{"compound": "EuLaPd2Sb2", "space_group": "P-3m1, #164", "method": "r²SCAN", "lowest Γ-point phonon frequency excluding acoustic modes (imaginary reported as negative) [cm⁻¹]": 31.04}
{"compound": "NiRhF6", "space_group": "R-3, #148", "system": "-2.4% biaxial strain parallel to (0001)", "method": "GGA-PBEsol", "lowest Γ-point phonon frequency excluding acoustic modes (imaginary reported as negative) [cm⁻¹]": 147.4}
{"compound": "Ti2NbBi", "space_group": "P4/mmm", "method": "r²SCAN", "lowest Γ-point phonon frequency excluding acoustic modes (imaginary reported as negative) [cm⁻¹]": 117.4}
{"compound": "Sc3VO4Cl4", "space_group": "Fmm2, #42", "method": "rVV10", "calculated energy gap [eV]": 0.5}